Calculated properties

Q: What does PBE hop and exchange barriers with kinetic Monte Carlo give for the Au/Pd(100) system at a strain of −2%, a growth temperature of 260 K and a deposition flux of 0.003 monolayers/s?
A: The atoms swapped into the seed is 0.0 %.

Task: estimate the PBE hop and exchange barriers with kinetic Monte Carlo result for Pd/Pd(100) (ε = +2%, T = 400 K, F = 0.5 ML/s).
Answer: atoms swapped into the seed 0.0 %

Q: What does PBE hop and exchange barriers with kinetic Monte Carlo give for a homoepitaxial Rh(100) film grown at 630 K and 0.5 ML/s?
A: The atoms swapped into the seed is 0.0 %.